Calculated properties

We ran DD-RSH-CAM on an As vacancy (V_As) in Ge₂SiAs₃ (C2/m) (site 4i at 0.34 0 0.95) and found that its charge-state transition level (1+/0) referenced to the VBM is 0.03 eV, its charge-state transition level (1+/0) under the CBM is 1.08 eV, its charge-state transition level (0/1-) referenced to the VBM is 0.46 eV, its charge-state transition level (0/1-) under the CBM is 0.65 eV, its charge-state transition level (1-/2-) referenced to the VBM is 0.93 eV and its charge-state transition level (1-/2-) under the CBM is 0.18 eV.

In experiments on TiSrO3 (phase not stated), the defect level above the valence band is 0.6 eV (for Fe, 973 K, acceptor, approximate). When a substitutional Fe impurity at the Sr site (Fe_Sr) in cubic TiSrO₃ is calculated with r2SCAN with HSE06 band edges (remark: The perfect crystal gains by a distortion that a defect or a carrier set off in another calculation, so it is probably unstable at 0 K, and these numbers are for the undistorted form), the charge-state transition level (2+/1+) referenced to the VBM is 1.33 eV, the charge-state transition level (2+/1+) under the CBM is 2.01 eV, the charge-state transition level (1+/0) referenced to the VBM is 2.38 eV, the charge-state transition level (1+/0) under the CBM is 0.96 eV and the charge-state transition level (0/1-) under the CBM is 0.13 eV.

We ran HSE06 on a substitutional S impurity at the P site (S_P) in skutterudite IrP₃ and found that its charge-state transition level (0/1-) referenced to the VBM is 0.16 eV and its charge-state transition level (0/1-) under the CBM is 0.56 eV.

We ran DD-RSH-CAM on a Se vacancy (V_Se) in SiAs₄Se₈ (F-43m) (site 16e at 0.62 0.62 0.62) (remark: further charges may be stable) and found that its charge-state transition level (2+/0) referenced to the VBM is 0.40 eV and its charge-state transition level (2+/0) under the CBM is 0.60 eV.

We ran r2SCAN with HSE06 band edges on a substitutional C impurity at the O site (C_O) in WY₂O₆ (P2₁2₁2₁) (site 4a at 0.18 0.64 0.82) and found that its charge-state transition level (3+/0) referenced to the VBM is 2.98 eV and its charge-state transition level (3+/0) under the CBM is 2.01 eV.

We ran HSE06 on N on Te's site in Ag2HgSnTe3S (Cm) (site 4b at 0.12 0.24 0.73) and found that its charge-state transition level (0/1-) referenced to the VBM is 0.03 eV and its charge-state transition level (0/1-) under the CBM is 0.52 eV.

When a Bi vacancy (V_Bi) in Bi₂O₆Se (Ccce) is calculated with HSE06 (remark: further charges may be stable), the charge-state transition level (2+/1+) referenced to the VBM is 0.53 eV.

We ran r2SCAN with HSE06 band edges on Mo on V's site in CaV2O6 (C2/m) (remark: further charges may be stable) and found that its charge-state transition level (1+/0) referenced to the VBM is 3.39 eV and its charge-state transition level (1+/0) under the CBM is 1.12 eV.

We ran DD-RSH-CAM on an O vacancy (V_O) in antiperovskite Sr₃GeO (Pnma) (remark: further charges may be stable) and found that its charge-state transition level (1+/0) referenced to the VBM is 0.33 eV and its charge-state transition level (1+/0) under the CBM is 0.33 eV.

When Ba on the Li site (Ba_Li) in ReBa₂LiN₄ (P2₁/m) is calculated with r2SCAN with HSE06 band edges (remark: further charges may be stable), the charge-state transition level (1+/0) referenced to the VBM is 2.77 eV and the charge-state transition level (1+/0) under the CBM is 0.05 eV.

We ran HSE06 on Se on the W site (Se_W) in 3R-WSe₂ (R3m) and found that its charge-state transition level (1+/0) referenced to the VBM is 0.05 eV, its charge-state transition level (1+/0) under the CBM is 1.49 eV, its charge-state transition level (0/1-) referenced to the VBM is 0.77 eV, its charge-state transition level (0/1-) under the CBM is 0.78 eV, its charge-state transition level (1-/2-) referenced to the VBM is 1.34 eV and its charge-state transition level (1-/2-) under the CBM is 0.20 eV.

When Te on the Bi site (Te_Bi) in BiSb₃Te₆ (Cm) is calculated with HSE06 (remark: further charges may be stable), the charge-state transition level (1+/0) referenced to the VBM is 0.41 eV, the charge-state transition level (1+/0) under the CBM is 0.11 eV, the charge-state transition level (0/1-) referenced to the VBM is 0.49 eV and the charge-state transition level (0/1-) under the CBM is 0.02 eV.

When the Ba-C pair (Ba_Hf–C_O) in baddeleyite-type HfO₂ is calculated with r²SCAN (remark: Ba_Hf–C_O(-1) is lower with its parts further apart; Ba_Hf–C_O(-2) is lower with its parts further apart), the charge-state transition level (1-/2-) referenced to the VBM is 2.80 eV.

When an interstitial H atom (Hᵢ) in Ag₅SbS₄ (Cmc2₁) is calculated with DD-RSH-CAM, the charge-state transition level (1+/1-) referenced to the VBM is 1.44 eV and the charge-state transition level (1+/1-) under the CBM is 0.35 eV.

We ran HSE06 on interstitial Ag in amorphous Ta2O5 (mean over sites) (remark: this method failed its lab check; a learned potential made the glass; the carrier often lies away from the defect) and found that its charge-state transition level (1+/0) referenced to the VBM is 4.52 eV, its charge-state transition level (1+/0) under the CBM is 0.36 eV, its charge-state transition level (0/1-) referenced to the VBM is 4.35 eV, its charge-state transition level (0/1-) under the CBM is 0.54 eV, its charge-state transition level (1+/1-) referenced to the VBM is 4.42 eV and its charge-state transition level (1+/1-) under the CBM is 0.46 eV.

When As vacancy in HgIn4As4Se (R3m) (site 3a at 0 0 0.05) is calculated with HSE06 (remark: further charges may be stable), the charge-state transition level (3+/1+) referenced to the VBM is 0.14 eV, the charge-state transition level (3+/1+) under the CBM is 0.16 eV, the charge-state transition level (1+/0) referenced to the VBM is 0.30 eV and the charge-state transition level (1+/0) under the CBM is 0.00 eV.

When Sn vacancy in Ag2CdSnSe3S (Cm) is calculated with HSE06, the charge-state transition level (2+/1+) referenced to the VBM is 0.37 eV, the charge-state transition level (2+/1+) under the CBM is 0.46 eV, the charge-state transition level (1+/0) referenced to the VBM is 0.69 eV and the charge-state transition level (1+/0) under the CBM is 0.13 eV.

We ran HSE06 on As on the B site (As_B) in cubic BAs (remark: further charges may be stable) and found that its charge-state transition level (2+/1+) referenced to the VBM is 0.79 eV, its charge-state transition level (2+/1+) under the CBM is 1.04 eV, its charge-state transition level (1+/0) referenced to the VBM is 1.29 eV and its charge-state transition level (1+/0) under the CBM is 0.54 eV.

We ran HSE06 on O on Bi's site in La3Au3Bi4 (I-43d) and found that its charge-state transition level (1+/0) referenced to the VBM is 0.37 eV, its charge-state transition level (1+/0) under the CBM is 0.40 eV, its charge-state transition level (0/1-) referenced to the VBM is 0.51 eV, its charge-state transition level (0/1-) under the CBM is 0.27 eV, its charge-state transition level (1-/2-) referenced to the VBM is 0.62 eV and its charge-state transition level (1-/2-) under the CBM is 0.16 eV.

When Ge on P's site in B6P (R-3m) is calculated with DD-RSH-CAM, the charge-state transition level (0/1-) referenced to the VBM is 0.74 eV and the charge-state transition level (0/1-) under the CBM is 2.62 eV.

When a Zn vacancy (V_Zn) in defect chalcopyrite Ga₂ZnS₄ is calculated with HSE06, the charge-state transition level (2+/0) referenced to the VBM is 0.61 eV, the charge-state transition level (2+/0) under the CBM is 2.93 eV, the charge-state transition level (0/2-) referenced to the VBM is 1.23 eV and the charge-state transition level (0/2-) under the CBM is 2.31 eV.

We ran HSE06 on a substitutional I impurity at the Se site (I_Se) in TeSe (P1) (site 1a at 0.5 0.23 0.68) and found that its charge-state transition level (1+/0) referenced to the VBM is 0.86 eV, its charge-state transition level (1+/0) under the CBM is 0.16 eV, its charge-state transition level (0/1-) referenced to the VBM is 0.96 eV and its charge-state transition level (0/1-) under the CBM is 0.06 eV.

When the Zr-vacancy pair (Zr_Ga–V_O) in monoclinic Ga₂O₃ is calculated with PBE0, the charge-state transition level (1+/0) referenced to the VBM is 4.47 eV.

When Mn on Sn's site in Cd2SnSiP4 (I-4) is calculated with r2SCAN with HSE06 band edges (remark: further charges may be stable), the charge-state transition level (1+/0) referenced to the VBM is 0.32 eV and the charge-state transition level (1+/0) under the CBM is 1.64 eV.

When a substitutional Se impurity at the Si site (Se_Si) in melt-quenched amorphous N₅₇.₁₄Si₄₂.₈₆ (mean over sites) is calculated with HSE06 (remark: this method failed its lab check in oxides; a learned potential made the glass; the carrier often lies away from the defect), the charge-state transition level (2+/0) referenced to the VBM is 0.56 eV and the charge-state transition level (2+/0) under the CBM is 3.65 eV.

We ran HSE06 on a substitutional Y impurity at the Ge site (Y_Ge) in zinc blende GeSi and found that its charge-state transition level (1+/0) referenced to the VBM is 0.17 eV, its charge-state transition level (1+/0) under the CBM is 0.93 eV, its charge-state transition level (0/1-) referenced to the VBM is 0.23 eV and its charge-state transition level (0/1-) under the CBM is 0.87 eV.

When a substitutional Nb impurity at the Hf site (Nb_Hf) in Hf₃O₃N₂ (Cm) (site 2a at 0.05 0 0.68) is calculated with r2SCAN with HSE06 band edges, the charge-state transition level (1+/0) referenced to the VBM is 3.17 eV, the charge-state transition level (1+/0) under the CBM is 1.25 eV, the charge-state transition level (0/1-) referenced to the VBM is 3.49 eV, the charge-state transition level (0/1-) under the CBM is 0.94 eV, the charge-state transition level (1-/3-) referenced to the VBM is 3.97 eV and the charge-state transition level (1-/3-) under the CBM is 0.46 eV.

We ran HSE06 on Cu on the In site (Cu_In) in chalcopyrite InCuTe₂ (remark: further charges may be stable) and found that its charge-state transition level (1-/2-) referenced to the VBM is 0.36 eV and its charge-state transition level (1-/2-) under the CBM is 0.66 eV.

We ran HSE06 on the Hf-vacancy pair (Hf_Al–V_O) in theta-Al₂O₃ (remark: Hf_Al–v_O(+3) is lower with its parts further apart) and found that its charge-state transition level (3+/1+) referenced to the VBM is 2.67 eV and its charge-state transition level (3+/1+) under the CBM is 3.90 eV.

When Be vacancy in Be2GeSiAs4 (I-4) (site 2a at 0 0 0) is calculated with HSE06, the charge-state transition level (1-/2-) referenced to the VBM is 0.68 eV and the charge-state transition level (1-/2-) under the CBM is 0.57 eV.

We ran r²SCAN on a substitutional Cr impurity at the Zr site (Cr_Zr) in melt-quenched amorphous O₆₆.₆₇Zr₃₃.₃₃ (mean over sites) (remark: the same calculation in HSE06 failed its lab check; a learned potential made the glass) and found that its charge-state transition level (0/1-) referenced to the VBM is 1.44 eV, its charge-state transition level (1-/2-) referenced to the VBM is 3.34 eV and its charge-state transition level (2+/0) referenced to the VBM is 0.50 eV.

When C on O's site in YOF (Pnma) is calculated with r2SCAN with HSE06 band edges, the charge-state transition level (2+/1+) referenced to the VBM is 3.12 eV and the charge-state transition level (2+/1+) under the CBM is 3.54 eV.